transition-state theory on rev-vdW-DF2//r²SCAN+rVV10 run on hydroxylated monoclinic ZrO2(-111) facet bearing 4.5 bridging OH groups per square nanometer, reaction O-H* + Ru(EtCp)2 → O-Ru(EtCp)* + EtCpH (Ru(EtCp)2 = bis(ethylcyclopentadienyl)ruthenium) at a full inhibitor layer of trimethoxy(propyl)silane (bound by Si(nPr)(OMe)3 + H* → SiC5H13O2* + CH4O; 2.3 per nm²), less one molecule per cell,, 1.33 nm² supercell, gas pressure 10 Pa (remark: not checked against measurements; with estimated vibrations) finished: Arrhenius activation energy at 250 °C, relative to the adsorbed state = 2.97 eV, log10 k_fwd (k_fwd in s⁻¹, adsorbed reactant) at 250 °C = -16.1, log10 of the reverse rate constant in s⁻¹ at 250 °C = 8.5, lg of the reactive collision probability at the surface at 250 °C = -25.7
ωB97X-D3(BJ) run on gaseous HfF3, name: hafnium trifluoride finished: ω_1 (harmonic, 6 modes in ascending order) = 47 cm-1, ω_2 (harmonic, 6 modes in ascending order) = 144 cm-1, ω_3 (harmonic, 6 modes in ascending order) = 145 cm-1, ω_4 (harmonic, 6 modes in ascending order) = 638 cm-1, ω_5 (harmonic, 6 modes in ascending order) = 638 cm-1, ω_6 (harmonic, 6 modes in ascending order) = 646 cm-1
r²SCAN run on substitutional Mo on the Rh site at the Σ3 (111)[1-10] symmetric tilt grain boundary of CsCl-type RhAl, A = 0.61 nm² per solute (remark: not checked against measurements; the fracture surfaces are metastable) finished: solute-induced change in the work of separation per solute atom in the Rice-Wang model, lowest-energy site on either fracture surface (negative = embrittling) = 0.45 eV, work of separation with solute minus that without, per area (solute at the most stable site of either fracture surface) = 0.12 J m⁻², surface segregation energy from a substitutional site in bulk RhAl, solute at its most stable site on either fracture surface (negative if bound) = -0.17 eV
r²SCAN+rVV10//rev-vdW-DF2 run on SiH2Cl2 adsorbed on Si-terminated CoSi2(111) precovered with 16.1 Si per nm², 1.12 nm² cell (remark: the same calculation in rev-vdW-DF2 missed its lab check on clean surfaces) finished: adsorption energy E_ads (negative = bound) = -0.34 eV, coverage-induced change in adsorption energy from the clean surface (positive if weaker) = 0.03 eV
PBEsol run on Si(110) surface with all other sites capped by H, band of the Si-H stretch of SiH bonded to Ge and two Si (one mode per cell) at the reacting site after the step GeH3* → GeH* + H2(g) (at two bonded surface atoms (Ge-GeH3 and Ge-H)), cell area 1.3 nm² (remark: the product may have lower forms) finished: harmonic vibrational frequency = 2106 cm-1
HSE06 run on N dangling bond (backed by three Ga) with O in place of the N near the interface of SiO2 on the polar faces of GaN, depth 1.0 Å in the GaN, N-polar (000-1) face against SiO2, interface 2 (remark: one site in one model) finished: net spin polarization N↑ − N↓ in charge state 0 = 0.00 Bohr magnetons, length of the shortest bond formed by the O atom, with Ga, charge state 0 = 1.892 Å, IAO partial charge on O (charge state 0) = -0.74 e
HSE06 (partly with r²SCAN force constants) + T-matrix run on zinc-blende InP (F-43m), Sn on P's site, charge -1 (remark: not checked against measurements; the defect's scattering is probably a little low; a weak resonance can come from the cell's size) finished: resonance frequency for phonon scattering = 1.5 THz
r²SCAN run on a-InGaZnO4, O atom (bonded to 3 In; 3.43 Å from the defect) at an O vacancy holding one H (charge -1; as H on metal; the missing O was bonded to 3 In and 1 Zn; nearest metals Zn at 1.6 Å, In at 2.0 Å, In at 2.3 Å, In at 2.5 Å and Ga at 3.6 Å) (remark: such values missed their lab check; a learned potential made the glass; metals trap two of the electrons, and in HSE06 such forms are almost never as stable as charge +1) finished: ¹⁷O quadrupolar coupling constant C_Q = 4.84 MHz, asymmetry parameter η of the electric field gradient tensor = 0.53
transition-state theory on RPBE with r²SCAN+rVV10's prefactor run on a single W adatom on one layer of pseudomorphic Zn on Cu(111) (remark: not checked against measurements; the adatom is metastable, as it's lower once it enters or rearranges the surface; functionals disagree on its spin; the added element's arrangement is assumed) finished: surface-diffusion hop rate per path, lowest-barrier direction, 25 °C = 72 s⁻¹, surface-diffusion hop rate per path, lowest-barrier direction, 100 °C = 11000 s⁻¹, surface-diffusion hop rate per path, lowest-barrier direction, 250 °C = 3.4e+06 s⁻¹, surface-diffusion hop rate per path, lowest-barrier direction, 400 °C = 8.1e+07 s⁻¹
harmonic transition-state theory on r²SCAN+rVV10//rev-vdW-DF2 run on reaction Ti(CH3CH(CH3)OH)(CH3CH(CH3)O)2(NH2)* → Ti(CH3CH(CH3)O)2(NH2)* + CH3CH(CH3)OH* on N/Ti-terminated TiN(100) (remark: the same calculation in rev-vdW-DF2 missed its lab check on barriers) finished: log10 of the forward rate constant in s⁻¹ at 200 °C = 7.0, log10 of the forward rate constant in s⁻¹ at 300 °C = 8.2, log10 of the forward rate constant in s⁻¹ at 400 °C = 9.0, 300 °C reverse rate constant per site at unit coverages, log10(k/s⁻¹) = 10.2
optB88-vdW//rev-vdW-DF2 run on reaction 1/2 Ir(s) + H2O2(g) → 1/2 IrO2(s) + H2O(g) (remark: not checked against measurements) finished: ΔE_rxn (electronic) = -2.54 eV, reaction Gibbs energy at 200 °C with all gaseous species at partial pressures of 1 bar = -2.40 eV, reaction Gibbs energy at 300 °C with all gaseous species at partial pressures of 1 bar = -2.37 eV, reaction Gibbs energy at 400 °C with all gaseous species at partial pressures of 1 bar = -2.34 eV
r²SCAN-D4/SMD//B3LYP-D4 run on aqueous oxidation of the Si-Si bond of Si(AsH2)(SiH3)(OH)-SiH3 (a cluster model of silicon with arsenic) by peracetic acid, explicit solvation by 3 extra waters, 1 molar etchant, oxidation in more than one elementary step (remark: this method missed its lab check) finished: activation free energy at 25 °C (largest rise from the reactants or any earlier minimum) = 65.5 kJ/mol, log10(k_Eyring/s⁻¹) per bond at 25 °C with 1 mol/L etchant = 1.3